DFT results

Sulfur in an interstitial position (S_i) in tetragonal vanadium carbide V4C (I41/amd) was studied in r2SCAN, where its change in total cell magnetisation on addition of one sulfur atom equals 0.00 Bohr magnetons.

Within a hydrogen-like model (on r2SCAN+rVV10's band mass), a nitrogen atom occupying a tellurium lattice site (NTe) in cubic Cd4Te3Se (P-43m) (remark: a hydrogen-like estimate) is found to have an ionisation energy of the defect's deepest level with respect to the closer band edge of 0.08 eV and a nitrogen acceptor ionization energy of 0.08 eV.

Within r2SCAN, a (011) slab of orthorhombic hafnium aluminum carbide Hf3AlC (Cmcm) (slab: large) is found to have a H adsorption energy (r2SCAN) of -1.157 eV.

Within a learned potential, on slabs that it relaxed and DFT didn't, monoclinic KNaZnP2O7 (P21/c) is found to have a mean surface energy γ of the equilibrium morphology (slabs relaxed by ML force field, not by DFT) of 0.633 J m⁻², an area fraction of the dominant facet family in the Wulff shape (MLIP-relaxed slabs, no DFT relaxation) of 37 %, an equilibrium morphology flatness from MLFF-optimised slabs without DFT re-optimisation of 1.05, an equilibrium morphology elongation (slabs optimised with an ML potential, not with DFT) of 1.45 and a Wulff shape sphericity (MLIP-relaxed slabs, no DFT relaxation) of 0.90.

CuIn3Se5 (P1) was studied in r2SCANh, where its total magnetic moment per atom equals 0.00 μB/atom.

monoclinic La-Pt-Ga compound La3Pt8Ga3 (C2/m) was studied in r2SCAN+rVV10, where its formation energy per atom equals -1.04 eV/atom.

Within r2SCAN, carbon in an interstitial position (C_i) in monoclinic SiO2 (C2/m) is found to have a C–host binding energy for a single guest atom of -7.09 eV, a lattice volume expansion due to a single carbon interstitial of -12.4 Å3 and a change in total cell magnetisation on addition of one carbon atom of 2 Bohr magnetons.

Within r2SCAN, orthorhombic silver copper sulfide AgCuS (Pnma) is found to have a total magnetic moment per atom of 0.00 μB/atom.

monoclinic Cu2ZnSiSeS3 (Cm) was studied in r2SCAN+rVV10, where its density equals 4.46 g/cc, its energy above the convex hull of competing phases equals 9 meV atom⁻¹ and its E_coh equals 3.96 eV/atom.

Within r2SCAN+D4, monoclinic AgGaP2S6 (C2) is found to have a density of 3.48 g/cc and an energy above the convex hull of competing phases of 23 meV atom⁻¹.

Within r2SCAN, orthorhombic vanadium aluminum boride VAlB (Cmcm) (remark: the magnetic order is undecided) is found to have a maximum on-site magnetic moment of 0.20 Bohr magnetons, a net magnetization of 0.09 T, a magnitude of the spin polarization at the Fermi level of 30 % and a FM stabilisation energy against the most favourable competing order of 0.0 meV per magnetic atom.

Within HSE06, ZnAlSbTe (R3m) is found to have a theoretical E_gap of 1.91 eV.

KPt2In3 (C2/m) was studied in r2SCAN, where its formation energy per atom equals -0.45 eV/atom.

Within derived from r2SCAN+rVV10, and from the RPA on the lowest face (on RPBE's orbitals, with r2SCAN+rVV10's relaxation), tetragonal barium hafnium oxide Ba2HfO4 (I4/mmm) is found to have a RPA-based ideal brittle fracture toughness KG of 0.461 MPa √m.

Within r2SCAN, tetragonal Ca-Pd-In compound Ca2PdIn8 (P4/mmm) is found to have a formation energy per atom of -0.44 eV/atom.

Within r2SCAN+rVV10, Pd3InSnSe2 (R-3m) is found to have a modulus of rigidity of 24 GPa and an elastic modulus of 66 GPa.